MACE-MPA-0 (machine-learned potential) predicts that a V(La) (q = 0) center (14-fold site) in La3Ir4P4 [Immm, No. 71] (relative to the pure elements, supercell of 33 atoms) has an E_form of 4.29 eV.

r2SCAN gives a Sc(Rh) (q = 0) center in Sc2Rh4Cu2B [I4/mmm, No. 139] (relative to the pure elements, supercell of 36 atoms) an E_form of 1.27 eV.

r2SCAN+rVV10 gives a V(Hf) (q = 0) center in Hf2CoNi3Si4 [P-4m2, No. 115] (relative to the pure elements, supercell of 40 atoms) (remark: doubtful: it includes the strain energy of another functional's geometry) an E_form of 4.31 eV.

OFR2 predicts that a C(i) (q = 0) center in Ru5Pt7 [Cm, No. 8] (36-atom supercell, Pt-rich conditions) (remark: doubtful: it includes the strain energy of another functional's geometry) has an E_form of 1.51 eV.

r2SCAN+D3(BJ)-ATM gives a neutral S vacancy in Al2S3 [R-3] (70-atom cell, Al-rich) (remark: doubtful: it includes the strain energy of another functional's geometry) an E_form of 2.22 eV.

PBEsol gives a neutral Ni vacancy (next to 4 Cr and 8 Ni) in CrNi6Sb [P4/mmm] (32-atom cell, from the pure elements) an E_form of 2.17 eV.

MACE-MPA-0 (machine-learned potential) gives a neutral Ge-on-Ru antisite in CeRu2Ge2 [I4/mmm] (25-atom cell, from the pure elements) an E_form of 1.53 eV.

PBEsol gives a V(Ga) (q = 0) center in ScGaN2 [R-3m, No. 166] (relative to the pure elements, supercell of 28 atoms) an E_form of 5.62 eV.